First-principles data

rock-salt calcium sulphide (space group Fm3̄m) (under uniaxial strain of +1.2% in the [001] direction) was studied in WC (remark: doubtful), where its effective mass of electrons equals 0.40 m0.